Pca2_1 ZrO2 (111) slab in vacuum (5 cation layers), biaxially strained by +1.5%, positive and negative faces capped with OH⁻ and H⁺ respectively, 1 of each per 47 Å² cell, polar axis [001] | one-shot HSE06 on r²SCAN+rVV10 orbitals and geometries (remark: not checked against measurements; sensitive to the arrangement of H) | IE shift vs. bare film (from bulk E_v, avg. of both faces): -0.62 eV
a free-standing (110) film of 6 cation layers cut from tetragonal (P42/nmc) Hf0.5Zr0.5O2, indexed on a 3.6 × 3.6 × 5.2 Å cell, Hf and Zr in alternate planes, with 1 NH3 taken up on each face per 26 Å² cell | one-shot HSE06 on r²SCAN+rVV10 orbitals and geometries (remark: not checked against measurements; it may have no barrier to the lower form; sensitive to the arrangement of H; only metastable) | IE shift vs. bare film (from bulk E_v, avg. of both faces): -1.45 eV